Calculated properties

## PbCd2ZnSe4 (Cm), (010) surface, 4.2 Å film
N12 results
CBM depth below vacuum: 2.81 eV

## (100)-oriented CaTiN2 surface (#59), 7.2 Å thick layer
optB88-vdW results
CBM depth below vacuum: 2.34 eV